## Pb₃S₂Se in P-3m1, +1.5% uniaxial strain along [0001]
r2SCAN results
energy relative to the unstrained cell: 1.007 meV/atom
uniaxial stress, positive in tension: 0.809 GPa

## Cd₄SSeTe₂ in P3m1, -2% uniaxial strain along [0001]
PBEsol results
energy relative to the unstrained cell: 2.208 meV/atom
uniaxial stress, positive in tension: -1.078 GPa

## Ge₂As₂Te₅ in P-3m1, +2% biaxial strain in the (0001) plane
rev-vdW-DF2 results
energy relative to the unstrained cell: 5.595 meV/atom
mean in-plane stress, positive in tension: 1.589 GPa

## beta-pyrochlore CsW₂O₆, +2% biaxial strain in the (001) plane
PBE results
energy relative to the unstrained cell: 8.259 meV/atom
mean in-plane stress, positive in tension: 4.503 GPa

## 3R-MoS₂, -1% uniaxial strain along [0001]
GFN1-xTB (tight binding) results
remark: doubtful: it relaxed to a cell whose proportions differ from the given one's by over 8%
energy relative to the unstrained cell: 0.430 meV/atom
uniaxial stress, positive in tension: -0.797 GPa

## SnGe5N8 in F-43m, -0.8% uniaxial strain along [001]
PBE results
energy relative to the unstrained cell: 0.548 meV/atom
uniaxial stress, positive in tension: -1.708 GPa

## Mg2CdIn2SiO8 in Cm, -0.8% biaxial strain in the (001) plane
r2SCAN results
energy relative to the unstrained cell: 1.207 meV/atom
mean in-plane stress, positive in tension: -1.864 GPa

## HfSn2S5Se, sheet, -1.2% biaxial strain in its plane
PBEsol results
energy relative to the unstrained cell: 3.315 meV/atom
mean in-plane stress, positive in tension: -1.121 N/m

## Cs4SnS4 in P-43m, +3.6% biaxial strain in the (001) plane
PBEsol results
energy relative to the unstrained cell: 6.921 meV/atom
mean in-plane stress, positive in tension: 0.766 GPa

## LiFe₂ZnAs₂ (lithium iron zinc arsenide) in Pmma, +2% biaxial strain in the (001) plane, other dimensions held
PET-OMAD-S (machine-learned potential) results
energy relative to the unstrained cell: 7.230 meV/atom
mean in-plane stress, positive in tension: 3.951 GPa

## CoAg₂Cu₅ intermetallic in P3m1, -0.75% uniaxial strain along [1-100]
EAM (force field) results
energy relative to the unstrained cell: 0.159 meV/atom
uniaxial stress, positive in tension: -0.526 GPa

## HfSn₂GeO₈ in Pmmm, +0.8% biaxial strain in the (100) plane
MACE-MPA-0 (machine-learned potential) results
energy relative to the unstrained cell: 1.404 meV/atom
mean in-plane stress, positive in tension: 2.317 GPa

## WS2, sheet, +2% biaxial strain in its plane
GFN1-xTB (tight binding) results
energy relative to the unstrained cell: 9.964 meV/atom
mean in-plane stress, positive in tension: 2.585 N/m

## rutile-type CrO₂, -2.4% biaxial strain in the (110) plane
PBEsol results
remark: doubtful
energy relative to the unstrained cell: 24.02 meV/atom

## VTa₂NbC₄ (vanadium tantalum niobium carbide) in Pmm2, -1.5% uniaxial strain along [100]
r2SCAN results
energy relative to the unstrained cell: 4.000 meV/atom
uniaxial stress, positive in tension: -7.575 GPa

## Mg₂Zn₃O₅ (magnesium zinc oxide) in Imm2, -1.5% uniaxial strain along [100]
MACE-MPA-0 (machine-learned potential) results
energy relative to the unstrained cell: 1.107 meV/atom
uniaxial stress, positive in tension: -1.939 GPa

## Sc₃AlN₄ (scandium aluminum nitride) in P2₁/m, -3.6% biaxial strain in the (001) plane
PBEsol results
energy relative to the unstrained cell: 47.97 meV/atom
mean in-plane stress, positive in tension: -21.28 GPa

## zinc-blende HfC in F-43m, +1.2% uniaxial strain along [111]
rev-vdW-DF2 results
energy relative to the unstrained cell: 1.155 meV/atom
uniaxial stress, positive in tension: 1.987 GPa

## RuPdNi₂Si₄ (ruthenium palladium nickel silicide) in Pm, +2.25% uniaxial strain along [010]
PET-OMAD-S (machine-learned potential) results
energy relative to the unstrained cell: 1.703 meV/atom
uniaxial stress, positive in tension: 1.728 GPa

## LaLuO2S in P3m1, +1.5% biaxial strain in the (0001) plane, other dimensions held
PBE results
energy relative to the unstrained cell: 4.551 meV/atom
mean in-plane stress, positive in tension: 2.306 GPa

## TaNbN (tantalum niobium nitride) in Cm, +3% biaxial strain in the (001) plane
PET-OMAD-S (machine-learned potential) results
energy relative to the unstrained cell: 24.50 meV/atom
mean in-plane stress, positive in tension: 9.796 GPa

## W3MoS4Se4 in P3m1, -3% biaxial strain in the (0001) plane, other dimensions held
GFN1-xTB (tight binding) results
energy relative to the unstrained cell: 22.44 meV/atom
mean in-plane stress, positive in tension: -7.128 GPa

## Si3C5 in P-43m, -2.25% biaxial strain in the (001) plane
GFN1-xTB (tight binding) results
energy relative to the unstrained cell: 14.18 meV/atom
mean in-plane stress, positive in tension: -10.71 GPa

## Co2GeSi in P21, +1.8% shear strain between [010] and [100]
PBE results
energy relative to the unstrained cell: 1.202 meV/atom
shear stress: 1.848 GPa

## geikielite (MgTiO₃), +2% biaxial strain in the (0001) plane
rigid-ion Morse (force field) results
energy relative to the unstrained cell: 10.29 meV/atom
mean in-plane stress, positive in tension: 7.567 GPa

## MgZnO₂ (magnesium zinc oxide) in Cm, +1% biaxial strain in the (010) plane
PBEsol results
energy relative to the unstrained cell: 1.044 meV/atom
mean in-plane stress, positive in tension: 1.758 GPa

## Ti₅CN₄ in R-3m, -1% biaxial strain in the (0001) plane
PET-OMAD-S (machine-learned potential) results
energy relative to the unstrained cell: 2.984 meV/atom
mean in-plane stress, positive in tension: -5.142 GPa

## ZrMoN₂ (zirconium molybdenum nitride) in P-6m2, -1% biaxial strain in the (10-10) plane
SevenNet-0 (machine-learned potential) results
energy relative to the unstrained cell: 2.484 meV/atom
mean in-plane stress, positive in tension: -3.642 GPa

## PdPt₃Ge₄ (palladium platinum germanide) in Pm, +2.25% biaxial strain in the (010) plane
PET-OMAD-S (machine-learned potential) results
energy relative to the unstrained cell: 6.977 meV/atom
mean in-plane stress, positive in tension: 2.979 GPa

## Ge₂P₂Te, nanosheet, +1.2% biaxial strain in its plane
PW91 results
energy relative to the unstrained cell: 3.311 meV/atom
mean in-plane stress, positive in tension: 1.832 N/m

## Mg3CdO4 in Pm-3m, +1% biaxial strain in the (001) plane
r2SCAN results
energy relative to the unstrained cell: 1.658 meV/atom
mean in-plane stress, positive in tension: 2.772 GPa

## GeSi3O8 in C2/m, -0.5% biaxial strain in the (001) plane
PET-OMat-S (machine-learned potential) results
energy relative to the unstrained cell: 0.688 meV/atom
mean in-plane stress, positive in tension: -2.646 GPa